Computed values

Q: What does DD-RSH-CAM give for a neutral phosphorus-site vacancy (V_P) in KBPO4F (Cc, #9) (supercell size: 48 atoms)?
A: The calculated energy gap between occupied and unoccupied states is 7.847 eV, the net spin magnetic moment per cell is 1 μ_B and the maximum atom-resolved spin moment is 0.679 μ_B.